{"formula": "CoCu2In", "sg": "#123", "xc": "DFT-HSE06", "remark": "doubtful: the run may have ended in a false, metastable or unconverged electronic or spin state", "density of electronic states g(E) within roughly 0.2 eV on either side of the Fermi level [states/eV per atom]": 0.235, "Fermi velocity averaged over the Fermi surface [10⁵ m/s]": 6.118}
{"formula": "YCu2Ga3", "sg": "#191", "xc": "DFT-r2SCAN", "E_form [eV/atom]": -0.43}